First-principles data

| crystal | symmetry | case | theory | remark | result |
|---|---|---|---|---|---|
| Zn-doped GaSb (F-43m, 2.7×10²⁰ cm⁻³, 1.56% of Ga sites substituted) | - | periodic array of neutral dopants, at the undoped r2SCAN+rVV10 lattice, no spin-orbit coupling | r²SCAN | not checked against measurements | energy of the L valley above the CBM (undoped) 0.194 eV; doping shift ΔE_L − ΔE_c of the CB valley at L relative to the band edge -0.006 eV; E_Δ − E_CBM (undoped, valley at k = 0.81 k_X) 0.558 eV; change in E_valley − E_c on doping for the conduction valley at k = 0.81 ΓX -0.008 eV |
| TaN(001)/a-Al2O3/TaN(001) stack | - | mean line of the regular Al atoms 3 to 5.5 Å from the metal in the amorphous Al2O3 in a stack | r2SCAN ΔSCF | one small model of the interface; the stack has a lower, rebuilt form; the oxide's binding energies are probably too high | Al 2p BE (vs. E_F, calibrated to one measured line) 76.15 eV |
| SiHCl3 adsorbed on Si-terminated tetragonal MoSi2(112) precovered with 3.6 (Cp) per nm² | - | 1.65 nm² cell | RPBE//rev-vdW-DF2 | the same calculation in rev-vdW-DF2 missed its lab check on clean surfaces; the search may have missed a lower arrangement of the layer; the clean surface's cell may differ in width | change in adsorption energy relative to the clean surface (positive = weaker binding) 0.05 eV |
| decomposition of surface-bound MoF6 to surface-bound MoF5 and F on Mo(110) with 10.7 coadsorbed CO per nm² | - | 1.12 nm² cell | r2SCAN+rVV10//rev-vdW-DF2 | the same calculation in rev-vdW-DF2 missed its lab check on clean surfaces' barriers; any barrier to entering the layer is left out | transition-state energy referenced to the vapor-phase reactant -0.78 eV |
| decomposition of SiCl3I* to SiCl2I* and Cl* on the Sc/Si-terminated (010) surface of ScSi indexed with c < a < b | - | - | harmonic transition-state theory on r2SCAN+rVV10//rev-vdW-DF2 | the same calculation in rev-vdW-DF2 missed its lab check on barriers; it probably has a faster way to split; only an estimate, as no saddle converged; a reactant or product has no intact minimum | log10 of the site-normalized backward rate constant in s⁻¹ at unit coverages, 300 °C -25.0 |
| NbSi2 | P6222 | Ge migration by the interstitial mechanism | optB86b-vdW on r2SCAN geometries | not checked against measurements | diffusion barrier along [001] 0.83 eV; migration barrier in all three dimensions 1.17 eV; transition-state solution energy of Ge, highest saddle, vs. elemental bulk Ge 4.37 eV; energy cost of the true interstitial over the most stable form, where it replaces a host atom on its site 0.45 eV; activation energy for migration as a true interstitial, with no stop on a host atom's site 1.53 eV |
| bare (0001) face of beta-Si3N4 | - | N atom (bonded to 3 Si) of intact adsorbed trisilylamine, coverage 0.67 per nm² | PBEsol ΔSCF on r2SCAN+rVV10 geometries | its lab check passed, but had no case like this; the surface is metastable, as it has a lower form; at best metastable, as a reacted form is lower | binding energy E_b of the nitrogen 1s level with respect to the vacuum level of the surface without adsorbates (calibrated to one measured line) 404.48 eV; binding energy offset of the nitrogen 1s photoemission peak from the substrate's own peak 1.67 eV |
| amorphous InGaZnO4 with 6.9 OH/nm² | - | reaction O-Hf(NEtMe)3* + H2O → O-Hf(NEtMe)2(OH)* + HNEtMe (co-reactant's ligand exchange; following O-H* + Hf(NEtMe)4 → O-Hf(NEtMe)3* + HNEtMe; the grafted Hf is bonded to two O of the surface), 1.16 nm² cell | transition-state theory on rev-vdW-DF2//r2SCAN+rVV10 | r2SCAN+rVV10 missed its lab check on barriers; one patch of a glass that a learned potential made; the reference surface relaxed to a lower form | log10 k_ads→TS (k in s⁻¹) at 400 °C 8.8 |
| monoclinic HfO2 | P21/c | C on O's site next to La on Hf's site, charge +2, spin 1/2, on the O site with 3 Hf at a mean 2.08 Å, about C1 symmetry, nucleus: O with 1 C at 1.42 Å and 3 Hf at 2.21 to 2.34 Å, 1.42 Å from the atom with the most spin | r2SCAN on HSE06 geometries | - | ¹⁷O C_Q -7.72 MHz; net spin within the atom's Voronoi cell 0.083 electrons |
| the reaction Ru(MeCp)2* → Ru(MeCp)* + (MeCp)* on Ru(0001) precovered with 1.3 (MeCp) per nm² | - | 1.59 nm² cell | harmonic transition-state theory on r2SCAN+rVV10//rev-vdW-DF2 | the same calculation in rev-vdW-DF2 missed its lab check on clean surfaces' barriers; DFT didn't follow the whole path; may be too fast, as any rise to the separated fragments isn't counted | log10 of the rate constant of the forward reaction in s⁻¹ at 200 °C -2.5; log10 of the rate constant of the forward reaction in s⁻¹ at 300 °C 0.3; log10 of the rate constant of the forward reaction in s⁻¹ at 400 °C 2.2; log10 of the reactive sticking coefficient at 300 °C, neglecting site blocking by the layer -5.5 |
| In-Ga-Zn oxide (amorphous, 3:2:1 metal atomic ratio) | - | 36 In atoms, defect-free, quenched sample 5 | r²SCAN | not checked against measurements; a learned potential made the glass | initial-state In 1s core-level shift (CLS) from the mean binding energy of all In sites, averaged over the 3 with 4 O nearest neighbours 0.32 eV; initial-state In 1s core-level shift (CLS) from the mean binding energy of all In sites, averaged over the 7 with 5 O nearest neighbours 0.10 eV; initial-state In 1s core-level shift (CLS) from the mean binding energy of all In sites, averaged over the 26 with 6 O nearest neighbours -0.06 eV |
| gaseous CdBr2 in the saturated vapor over solid CdBr2 | - | layered structure, space group R-3m, 1 formula unit per primitive cell | r2SCAN+rVV10//rev-vdW-DF2 | the same calculation in rev-vdW-DF2 missed its lab check on differences between like compounds; melting and decomposition are ignored; the volume may be wrong, to judge by measurements | vapor mole fraction y_i at P_sat = 1 Torr 0.99 |
| In-Ga-Zn oxide (amorphous, 1:2:1 metal atomic ratio) | - | O atom (of a hydroxyl; neighbours Ga at 1.88 Å (which has 4 O), In at 2.21 Å (6 O); H at 1.000 Å; 1.0 Å from the defect) at interstitial H (charge +1; as a hydroxyl; nearest metals Ga at 2.3 Å, In at 2.6 Å, Ga at 2.8 Å, Ga at 2.8 Å and Ga at 2.9 Å), 1 eV broadening, energy scale calibrated to ZnO's measured peak | r2SCAN with half a core hole | not checked against measurements; a learned potential made the glass | oxygen K-edge photoabsorption cross section at peak 1 of 3 0.75 Mb; O K-edge XAS intensity at the top of peak 2 of 3 (as a cross section) 1.10 Mb; O K-edge XANES peak cross-section (peak 3 of 3) 1.41 Mb |
| SiH4* → SiH3* + H* on I-precovered, Si-terminated TaSi2(10-12) (6.5 I/nm²) | - | 1.53 nm² cell | optB88-vdW//rev-vdW-DF2 | the same calculation in rev-vdW-DF2 missed its lab check on clean surfaces' barriers; the barrier may be far too high, as the path may not begin at the reactant's lowest pose; the surface itself rearranges; the layer rearranges into a higher form than its reference, and a lower one may exist; the search may have missed a lower arrangement of the layer; getting through the layer probably has a higher barrier | transition-state energy referenced to the vapor-phase reactant 1.04 eV |
| hydroxylated (0001) slab of wurtzite ZnO (bridging OH: 5.6 nm⁻²) | - | surface O atom (bonded to H and Zn, and to Al of the adsorbate; donating an H bond to O; 0.7 Å above the adsorbate-free surface's top heavy atom) beside reacted AlMe3 (split into C2H6Al (on O) and CH3 (on Zn)), coverage 0.92 per nm² | r2SCAN ΔSCF on r2SCAN+rVV10 geometries | its lab check passed, but had no case like this; the slab has an unscreened polarization field; the slab's own field lowers the top's lines by roughly 0.2 eV against the substrate's; other products may be lower | binding energy E_b of the oxygen 1s level with respect to the vacuum level of the surface without adsorbates (calibrated to one measured line) 534.52 eV; binding energy offset of the oxygen 1s photoemission peak from the substrate's own peak 1.25 eV; initial-state term of ΔE_B(O 1s) relative to the substrate line -0.14 eV |
| the reaction Al(C2H5)3* → Al(C2H5)2* + C2H5* on Al/Ni-terminated NiAl(110) precovered with 1.2 acac per nm² | - | 1.64 nm² cell, acac: acetylacetonate | rev-vdW-DF2 | - | length of the breaking Al-C bond in the transition state 3.05 Å; ν_imag of the transition state (magnitude, slab frozen) 87 cm⁻¹; net Bader charge of the adsorbate at the transition state 0.09 e; zero-point energy contribution to the forward activation barrier -0.01 eV |